DFT results

With r2SCAN on HSE06 geometries, we obtain for the point defect Ti_{C} in diamond (carbon) (charge +1, spin 1/2, about C1 symmetry) a net unpaired spin on all carbon atoms combined of 0.85 electrons and a net unpaired spin on all titanium atoms combined of 0.15 electrons.